First-principles data

Compound & Case & Theory & Remark & Binding energy (positive if bound) relative to a free N atom (charge 0 before and after) [eV] & Binding energy (positive if bound) relative to a free N atom (Fermi level at the VBM of In0.5Ga0.5As) [eV] & Binding energy (positive if bound) relative to a free N atom (Fermi level at mid-gap of In0.5Ga0.5As) [eV] & Binding energy (positive if bound) relative to a free N atom (Fermi level at the CBM of In0.5Ga0.5As) [eV] \\
\hline
V_O–N complex near the interface of Al2O3 with As-terminated In0.5Ga0.5As(001) & located 1.0 Å into the amorphous Al2O3 film from interface 1, the upper As-terminated (001) In0.5Ga0.5As surface & HISS & one site in one model; includes a wider rearrangement of the stack; not checked against measurements & 5.01 & 5.63 & 6.05 & 6.46 \\